DFT results

| Compound | Symmetry | System | Functional | Remark | Result |
|---|---|---|---|---|---|
| dissociation of Al(CH3CH(CH2)CH3)(Me-amd)* into Al(Me-amd)* and CH3CH(CH2)CH3* on Al/Rh-terminated RhAl(110) | - | Me-amd: N,N'-dimethylacetamidinate | rev-vdW-DF2 | - | Al-C distance in the transition state (breaking bond) 2.62 Å; magnitude of the transition state's imaginary frequency (rigid slab) 53 cm-1; net Bader charge on the adsorbate in the transition state 0.91 e; zero-point correction to the forward barrier -0.01 eV |
| Ru(chd)(CO)3 adsorbed on Ru(0001) precovered with 7.5 NH per nm² | - | 1.59 nm² cell, chd: 1,3-cyclohexadiene | r²SCAN+rVV10//rev-vdW-DF2 | the same calculation in rev-vdW-DF2 missed its lab check on clean surfaces | adsorption energy (negative if bound) -3.60 eV; change in adsorption energy from the clean surface (positive if weaker) 0.79 eV |
| c-Si | - | point defect Ni_Si, charge -1, spin 1/2, about Cs symmetry, nucleus: Si with 1 Ni at 2.23 Å and 3 Si at 2.31 to 2.40 Å, 2.23 Å from the atom with the most spin | r²SCAN on HSE06 geometries | not the lowest state that a search found; the ground state is unsure | net spin on the atom (in its Voronoi cell) -0.003 electrons |
| third intermediate in the aqueous cleavage of the Si-N bond of Si(NH2)2(OH)-NHSiH3 (a cluster model of silicon nitride) by H2O2 (keeping its O-O bond) | - | 3 further explicit waters, etchant at 1 mol/L, associative path; at this point: adduct | B3LYP-D4/C-PCM | - | Si-N distance (bond to the leaving group) 1.987 Å |
| Si4O5N2 on (001) silicon | - | Si dangling bond (backed by three Si, a model of the Pb1 centre) near the interface, 1.1 Å from interface 2 into Si, Fermi energy at the Si VBM, chemical potential from H2 molecules | r2SCAN meta-GGA | one site in one model; not checked against measurements | formation energy from the H-passivated site (charge +1) 1.16 eV; formation energy from the H-passivated site (charge 0) 1.01 eV; formation energy from the H-passivated site (charge -1) 1.89 eV |
| Al at the Σ19 (331) symmetric tilt boundary about the [1-10] axis in fcc Cu | - | one solute per 1.11 nm² of boundary area | DFT (PBEsol) | the same calculation in r2SCAN missed its lab check | segregation energy from a substitutional site in bulk Cu (negative if bound) (most stable site) -0.14 eV |
| monoclinic ZrO2 | - | point defect La_Zr, charge +1, spin 1, about C1 symmetry, nucleus: Zr with 7 O at 2.03 to 2.45 Å, 2.06 Å from the atom with the most spin | r²SCAN on HSE06 geometries | a lower, rearranged state exists; the isotropic part lacks core polarization; in a test radical the isotropic part was over 25% off the all-electron value | axial ⁹¹Zr hyperfine coupling b (A∥ = a + 2b) 0.38 MHz |
| cubic Y2O3 | - | migration of the Cl_O–V_O pair, path: the lowest for long-range travel, charge +3 | r2SCAN meta-GGA | a rival form or path lies close; not checked against measurements | lowest principal value of the saddle's elastic dipole less the ground state's orientation average (positive if it expands the crystal) -1.3 eV; middle principal value of the saddle's elastic dipole less the ground state's orientation average (positive if it expands the crystal) 3.8 eV; highest principal value of the saddle's elastic dipole less the ground state's orientation average (positive if it expands the crystal) 12.6 eV |
| gaseous Mo(CO)3(PH3)⁻ | - | doublet, anion of: tricarbonyl(phosphine)molybdenum | ωB97X-D3(BJ) | - | largest C-Mo-P angle 176 degrees |
| cubic InAs | F-43m, cubic | point defect Au_In | r²SCAN+rVV10 | - | Bader charge of the Au atom (defect charge -1) -0.25 e |
| the gas-phase reaction Cu(acac) → Cu + acac | - | acac: acetylacetonato | a collision-limit estimate on ωB97M(2)//PBE0-D3(BJ) | not checked against measurements | log10 of an upper bound on the high-pressure rate constant in s⁻¹ (200 °C) -21.0; log10 of an upper bound on the high-pressure rate constant in s⁻¹ (300 °C) -14.3; log10 of an upper bound on the high-pressure rate constant in s⁻¹ (400 °C) -9.6 |
| SiGe | F-43m, cubic | Ge recoil, PKA coordinated by 4 Si, 144-atom supercell, 0 K, recoil direction [0.17 -1 0.01], 48° from the direction to a bonded neighbor, impact parameter 1.6 Å with the Si atom 4.3 Å ahead, single trajectory, PKA energy 18.8 eV | HSE06 on r²SCAN geometries | not checked against measurements | potential energy over the perfect crystal's (at the trajectory's highest frame) 15.54 eV |
| AlN | P63mc, hexagonal | ordered alloy formed by replacing 1 out of every 8 Al atoms with Ga, hexagonal wurtzite, P3m1-symmetric Al7GaN8 cell with no net charge, shear deformation in the (10-10)[-12-10] system, otherwise stress-free | RPBE | not checked against measurements; earlier instabilities weren't tested | ideal shear strength (first peak of the true stress) 18.3 GPa; engineering shear strain at the peak stress 24.5 %; change in the ideal shear strength from the pure host's 1.6 % |
| hydroxylated α-Al2O3(0001) slab bearing 15.3 bridging OH per square nanometer of surface | - | band of the Al-O stretch of OH bonded to two Al (mixed with the motion of the slab's own bonds; 2 modes per cell) at the reacting site after the step O-H* + O-HfCl3* → (O)2HfCl2* + HCl (earlier: HfCl4 binds at O-H and loses Cl as HCl), cell covering 1.4 square nanometres | DFT (PBEsol) | the product may have lower forms | mean length of the stretching bonds 1.825 Å |
| W (110), bare | - | reaction Hf(NMe2)4 → C8H23HfN4* + H* (by C-H scission; Hf(NMe2)4 = tetrakis(dimethylamido)hafnium) at a full inhibitor layer of benzaldehyde (bound by benzaldehyde → C7H5O* + ½ H2; 2.0 per nm²), cell footprint 1.48 nm² | rev-vdW-DF2//r²SCAN+rVV10 | not checked against measurements | transition-state energy (relative to the separated reactants) -0.14 eV; activation barrier (from the adsorbed state) 0.54 eV; shift of the transition-state energy by the inhibitor (inhibited less uninhibited surface, each at its best site) 2.90 eV; reaction energy (from the separated reactants to the adsorbed products) -1.08 eV |
| amorphous mixed oxide of indium, gallium and zinc in the atomic proportions 2:2:1 | - | O atom (bonded to 2 In, 1 Ga and 1 Zn at 1.92 to 2.35 Å), no defects, quench #3 | HSE06 on r²SCAN geometries | such values missed their lab check; a learned potential made the glass | quadrupole coupling C_Q of ¹⁷O -3.03 MHz |